Crystal	Space group	Method	Result
Co2Pt3	#139	r²SCAN	principal EFG component Vzz at the Co site -5.81 ×10²¹ V/m²; asymmetry parameter of the electric field gradient at Co 0.00; absolute value of the nuclear quadrupole coupling constant of cobalt 59.0 MHz; highest ν_NQR(Co) 12.6 MHz
V2CoPd6	Fmmm	r²SCAN	principal EFG component Vzz at the V site -1.24 ×10²¹ V/m²; asymmetry parameter of the electric field gradient at V 0.22; absolute value of the nuclear quadrupole coupling constant of vanadium 1.56 MHz; highest ν_NQR(V) 0.332 MHz; principal EFG component Vzz at the Co site -2.84 ×10²¹ V/m²; asymmetry parameter of the electric field gradient at Co 0.00
Sc2PO	#166	r²SCAN	principal EFG component Vzz at the O site -2.22 ×10²¹ V/m²; asymmetry parameter of the electric field gradient at O 0.00; absolute value of the nuclear quadrupole coupling constant of oxygen 1.37 MHz; highest ν_NQR(O) 0.412 MHz
Y3Mg3Rh2Pt	P-62m	r²SCAN	principal EFG component Vzz at the Rh site 6.52 ×10²¹ V/m²; asymmetry parameter of the electric field gradient at Rh 0.00